Computed values

HSE06 run on Zr_Mo–V_Te complex in free-standing monolayer 2H-MoTe2 (remark: such sites, shapes and spins missed their lab check) finished: d(Zr–Te) to the nearest neighbour at q = -1 = 2.80 angstrom, net atomic charge of Zr from Bader analysis, charge state -1 = 1.55 e, d(Zr–Te) to the nearest neighbour at q = -2 = 2.82 angstrom, net atomic charge of Zr from Bader analysis, charge state -2 = 1.56 e